Calculated properties

formula & symmetry & case & functional & surface energy [J/m2] \\
\hline
B2 TiRu & Pm3̄m & (100)-oriented surface, top layer half a layer of Ru, then Ti & r2SCAN & 2.98 \\